Computed values

Q: What does ωB97X-D3(BJ) give for the pre-reaction complex of the gas-phase protolysis SiBr$_4$ + N$_2$H$_4$ → SiBr$_3$NHNH$_2$ + HBr (singlet)?
A: The entropy change from the isolated reactants at 298 K and 1 bar is -161.6 J/(mol K) and the Hirshfeld charge of the first reactant fragment is -0.26 e.

Q: What does r²SCAN with HSE06 band edges give for Cr on Si's site in 3C-SiC (F-43m) (remark: such peaks were too low in GaN; this method missed its lab check on levels)?
A: The luminescence band maximum for radiative capture of an electron by the defect with charge +1 is 1.30 eV.

Q: What does r²SCAN give for CsCl-type CaHg (Pm-3m) (r2SCAN structure)?
A: The ρ₀λ figure of merit in the constant-mean-free-path approximation is 10.5 ×10⁻¹⁶ Ω m².

Q: What does vdW-DF2 give for Co(CO)3(NO) adsorbed on bare Mo(110) (coverage 0.89 per nm², intact) (remark: the same calculation in r2SCAN+rVV10 missed its lab check)?
A: The E$_{ad}$ (negative values indicate attraction to the surface) is -3.12 eV.

Task: estimate the HSE result for V$_{O}$ in hexagonal lanthanum(III) oxide (P-3m1) (charge +1, spin 1/2, on the O site with 6 La at a mean 2.73 Å, about D3d symmetry, nucleus: O with 4 La at 2.37 to 2.40 Å, 2.4 Å from the atom with the most spin, mean of 6 alike).
Answer: a$_{iso}$(¹⁷O) -1.18 MHz, oxygen-17 anisotropic hyperfine constant b, defined by A∥ = a + 2b -0.28 MHz, ¹⁷O quadrupolar coupling constant C$_Q$ -0.44 MHz, quadrupole asymmetry parameter 0.49, spin-up minus spin-down electron count in the atom's Voronoi cell 0.002 electrons and p contribution to the site's PAW-sphere spin magnetisation 0.001 electrons

Q: What does r²SCAN+rVV10 give for a surface N atom (bonded to 3 Al, and to Si of the adsorbate; 0.2 Å above the adsorbate-free surface's top heavy atom) beside reacted SiMe3(NMe2) (split into C4H12NSi (on Al and N) and CH3 (on Al)) on bare AlN(10-10) (coverage 1.08 per nm²) (remark: other products may be lower)?
A: The d$_{min}$(N–Al) is 1.95 Å, the largest bonded N–Al distance is 2.00 Å and the surface–adsorbate N–Si bond length is 1.75 Å.

Task: estimate the LAK on r²SCAN geometries result for an O atom (bonded to 4 In; 2.56 Å from the defect) at an O vacancy holding two H (charge +2; as one H on metal and a hydroxyl; the missing O was bonded to 4 In; nearest metals In at 2.1 Å, In at 2.5 Å, In at 2.8 Å, In at 2.9 Å and In at 3.5 Å) in amorphous-phase In$_2$O$_3$ (remark: such values missed their lab check; a learned potential made the glass).
Answer: oxygen-17 quadrupolar coupling C_Q 3.28 MHz

Task: estimate the HSE06 on r²SCAN+rVV10 geometries result for tetragonal (P42/nmc) ZrO2 with La on 12.5% of the cation sites and compensating vacancies on 3.12% of the O sites (clamped to the polar phase's (111) plane at 0% biaxial strain, in its own lowest orientation, one quasi-random Zr28La4O62 cell) (remark: not checked against measurements; the tetragonal cell is distorted, and is tetragonal only on average).
Answer: calculated band gap E$_g$ (counting any defect levels) 5.46 eV

Q: What does r²SCAN-D4//ωB97X-D3(BJ) give for the gas-phase electron-impact dissociative ionization e + BF$_3$(NH$_3$) → BF$_2$(NH$_3$)⁺ + F + 2e (remark: not checked against measurements; a structure keeps a stray imaginary mode)?
A: The 0 K thermochemical limit for the reaction is 12.69 eV.

Task: estimate the ωB97M-V//r²SCAN+rVV10 result for the reaction O-H* + Hf(NMe2)4 → O-Hf(NMe2)3* + HNMe2 (Hf(NMe2)4 = tetrakis(dimethylamido)hafnium) at a full inhibitor layer of butanethiol (bound by BuSH + OH* → C4H9S* + H2O; 3.1 per nm²), less one molecule per cell, on amorphous Ta2O5 with 4.7 OH per nm² (1.27 nm² cell) (remark: not checked against measurements; one patch of a glass that a learned potential made; other bonds change too; the slab has a lower form).
Answer: adsorbed-product state energy with respect to the isolated reactants -3.89 eV and reaction energy from the separated reactants to the separated products -1.81 eV

Task: estimate the optB88-vdW//rev-vdW-DF2 result for splitting of chemisorbed SiH$_3$CH$_3$ into adsorbed SiH$_2$CH$_3$ and a hydrogen adatom on Si-terminated C54-type TiSi$_2$(111) (remark: the same calculation in rev-vdW-DF2 missed its lab check; only an estimate, as no saddle converged).
Answer: activation energy (E$_a$) relative to the adsorbed reactant state 0.09 eV and transition-state energy relative to the gas-phase reactant -0.33 eV

Task: estimate the transition-state theory on r²SCAN+rVV10 result for the reaction [C6H4N3]* + HfCp(NMe2)3 → NMe2* + [C6H4N3]Hf(C5H5)(NMe2)2 (HfCp(NMe2)3 = (cyclopentadienyl)tris(dimethylamido)hafnium) at a full inhibitor layer of benzotriazole (bound by benzotriazole + OH* → C6H4N3* + H2O; 2.1 per nm²) on a-SiO$_2$ with a surface OH coverage of 4.1 per nm² (1.45 nm² cell, gas at 10 Pa) (remark: not checked against measurements; an unconfirmed saddle; one patch of a glass that a learned potential made; the separated products may be too high; the slab has a lower form; with estimated vibrations).
Answer: log10 of the net turnover frequency in s⁻¹ at 150 °C, neglecting competing reactions -8.9, log10 of the net turnover frequency in s⁻¹ at 250 °C, neglecting competing reactions -8.2 and log10 of the net turnover frequency in s⁻¹ at 350 °C, neglecting competing reactions -7.7

Q: What does r²SCAN give for polar orthorhombic (Pca21) Hf0.5Zr0.5O2 with La on 12.5% of the cation sites and compensating vacancies on 3.12% of the O sites (stress-free, one quasi-random Hf14Zr14La4O62 cell) (remark: not checked against measurements)?
A: The unit-cell dimension a is 5.308 Å, the b-axis length is 5.125 Å and the c-axis lattice parameter is 5.172 Å.

Q: What does PBE0-D3(BJ) give for the gas-phase reaction AlMe2(OMe) → AlHMe2 + HCHO (remark: not checked against measurements; the saddle lies below the separated products)?
A: The enthalpy of activation at 298 K (one step) is 190.0 kJ/mol and the one-step activation entropy at 298 K and 1 bar is -13 J/(mol K).

Task: estimate the rev-vdW-DF2 result for Ti(CH3CH(CH3)O)3(CH3C(CH3)O) adsorbed on Al-terminated Al3Ti(110).
Answer: nearest-neighbor distance from adsorbate Ti to surface Ti 2.77 Å, d(Ti_ads–Al_surf), shortest 2.81 Å, d(O_ads–Al_surf), shortest 1.88 Å, d(C_ads–Al_surf), shortest 2.12 Å, longest C–C bond in the adsorbed species 1.52 Å and longest intra-adsorbate Ti-O bond length 2.07 Å

Task: estimate the r²SCAN result for F diffusing interstitially in cobalt monoaluminide (Pm-3m) (at the highest saddle for diffusion in three dimensions, F next to 2 Al and 3 Co) (remark: run without spin, though r2SCAN would give the crystal moments; rough, from a coarse k-mesh).
Answer: relaxation volume 14.2 Å³

Q: What does PBEsol on HSE06 geometries give for the (Ge$_{Si}$ + O$_{i}$) complex in β-trisilicon tetranitride (charge -1, spin 1/2, about C1 symmetry) (remark: this charge is never the stable one)?
A: The spin population summed over all Ge atoms is 0.00 electrons, the spin population summed over all N atoms is 0.34 electrons, the spin population summed over all O atoms is 0.66 electrons and the spin population summed over all Si atoms is 0.00 electrons.

Task: estimate the GGA-PBEsol result for the tetragonal polymorph of HfO$_2$ (P42/nmc) with 6.25% of its cation sites taken by Sc and 6.25% by Nb (stress-free, one quasi-random Hf28Sc2Nb2O64 cell) (remark: not checked against measurements).
Answer: shortest lattice parameter of the pseudocubic cell 5.046 Å, intermediate-length cell edge in the pseudocubic setting 5.051 Å and longest cell edge in the pseudocubic setting 5.176 Å

Q: What does RPBE + transition-state theory with r²SCAN vibrations give for Pt2Si (I4/mmm) (0.2 at.% excess Pt) (remark: the same calculation in r2SCAN missed its lab check on diffusion in compounds; a lower path may exist)?
A: The E$_a$ of Pt net-transport diffusivity (not tracer) at 300 °C, ∥ c is 2.85 eV, the log₁₀ of the c-axis Pt diffusivity for net mass transport (not the tracer diffusivity) in cm²/s at 100 °C is -37.1, the log₁₀ of the c-axis Pt diffusivity for net mass transport (not the tracer diffusivity) in cm²/s at 300 °C is -23.6 and the log₁₀ of the c-axis Pt diffusivity for net mass transport (not the tracer diffusivity) in cm²/s at 400 °C is -19.9.

Task: estimate the B3LYP-D4/C-PCM result for TS2 for cleavage of the Si–N bond of SiF$_3$–NHSiH$_3$ (silicon nitride cluster model) by aqueous H$_3$PO$_4$ (3 further explicit waters, etchant at 1 mol/L, associative path; at this point: H transfer).
Answer: Si–N(leaving group) distance 1.786 Å and absolute value of the imaginary frequency 752 cm-1

Q: What does scalar-relativistic ωB97M-V give for an isolated pair of neutral Ca and Au atoms (lowest electronic state found, classical scattering by the repulsive part of the potential, by centre-of-mass energy) (remark: not checked against measurements)?
A: The σ$_m$ at 100 eV is 4.42 Å², the σ$_m$ at 300 eV is 2.77 Å², the σ$_m$ at 1000 eV is 1.54 Å² and the σ$_m$ at 3000 eV is 0.812 Å².

Q: What does PBE0-D3(BJ) on r²SCAN+rVV10 geometries give for one CO molecule in organosilicate glass (SiCOH) with CH2 as a quarter of its bridges (modelled as Si32C16O48H32) (at one cell's bottleneck, in a ring of 8 Si, 2 C and 6 O atoms, centred 2.13 Å from the nearest atom of the undisturbed glass, closest contact O to H 2.21 Å) (remark: not checked against measurements; the glass is a bond-switching model)?
A: The bottleneck energy of the easiest permeation path through the glass, relative to the permeant in vacuum is 0.84 eV and the diffusion barrier (highest point on the lowest-barrier path through the glass, relative to the lowest-energy site) is 1.18 eV.

Task: estimate the r²SCAN+rVV10 result for halite-type ZnO with magnesium replacing 25% of the host cations (stress-free, one quasi-random Zn36Mg12O48 cell) (remark: this method missed its lab check).
Answer: relative energy with respect to the wurtzite phase 46.8 meV per formula unit

Q: What does HSE06 on r²SCAN geometries give for an O atom (bonded to 2 In and 1 Ga; 3.39 Å from the defect) at interstitial H (charge -1; as a hydroxyl; nearest metals Ga at 2.4 Å, Zn at 2.6 Å, Ga at 2.6 Å, Ga at 2.6 Å and In at 2.9 Å) in amorphous In-Ga-Zn oxide (In:Ga:Zn = 2:1:1) (remark: such values missed their lab check; a learned potential made the glass; the structure isn't a minimum in HSE06; metals trap two of the electrons, and in HSE06 such forms are almost never as stable as charge +1; includes a lasting rearrangement of the glass)?
A: The oxygen-17 quadrupolar coupling C_Q is 4.74 MHz.